Computed values

- GaS2 in P1: PET-OMAD-S (machine-learned potential) highest zone-centre vibration of the computed cell 462.4 cm⁻¹